First-principles data

Within PBE, half-Heusler lanthanum platinum bismuthide is found to have a volume of 28.6 Å³/atom. Within PBEsol, Cd2 Mg1 O3 [P3m1, no. 156] is found to have a volume of 14.8 Å³/atom.